Computed values

Formula  Case  Method  Remark  Principal ⁶⁷Zn hyperfine value (smallest in size) [MHz]  Principal ⁶⁷Zn hyperfine value (middle in size) [MHz]  Principal ⁶⁷Zn hyperfine value (largest in size) [MHz]
zincite (zinc monoxide)  Na substituting for Zn complexed with Cu substituting for Zn, charge 0, spin 1, about Cs symmetry, nucleus: Zn with 4 O at 1.96 to 1.97 Å, 3.25 Å from the atom with the most spin, mean of 2 alike  HSE06  the isotropic part lacks core polarization  -2.90  -3.86  -4.76